Computed values

baddeleyite (zirconia), Mg_{Zr}, net magnetization 2 μB (q = +2), 1 μB (q = +1) / HSE06 + one-dimensional multiphonon theory (remark: the same atoms are lower as another defect; the host also self-traps holes; from an extrapolated curve; such values missed their lab check badly, and real capture can be far faster) / hole capture cross section by direct multiphonon emission at room temperature for the defect in charge state +1: 1.9e-18 cm² / hole capture cross section by direct multiphonon emission at 150 K for the defect in charge state +1: 3.2e-20 cm² / hole capture cross section by direct multiphonon emission at 450 K for the defect in charge state +1: 1.4e-17 cm² / hole capture coefficient C_p at room temperature by direct multiphonon capture, initial charge state +1: 1.2e-11 cm³/s / thermal activation energy of σ_p near 300 K, hole capture by the defect in charge state +1: 0.14 eV